DFT results

compound & symmetry & system & method & result \\
\hline
Sc2ZrN3 & Immm & - & HSE06 & computed E_gap 0.0 eV \\
rhombohedral Nb3WC4 & R-3m, #166 & - & AM05 & average DOS within approximately ±0.4 eV of the Fermi level 0.382 states/eV per atom \\
NbCo2Te3 & P21/m & - & LDA & average DOS within approximately ±0.4 eV of the Fermi level 0.899 states/eV per atom; spin polarization near EF -27.76 %; maximum spin magnetic moment on a single atom 1.174 Bohr magnetons \\
monoclinic TiRu3O8 & P2/m, #10 & neutral V_Ti center, 48-site supercell & PBEsol & average DOS within approximately ±0.4 eV of the Fermi level 0.619 states/eV per atom \\